| Compound | Space group | Theory | Field gradient Vzz (N) [×10²¹ V/m²] | Field gradient's asymmetry (N) | Quadrupole coupling size (N) [MHz] | Highest NQR line (N) [MHz] | Field gradient Vzz (H) [×10²¹ V/m²] | Field gradient Vzz (Br) [×10²¹ V/m²] |
|---|---|---|---|---|---|---|---|---|
| Eu4N2HBr | R-3m | r²SCAN | 0.68 | 0.00 | 0.335 | 0.251 | 0.02 | 10.2 |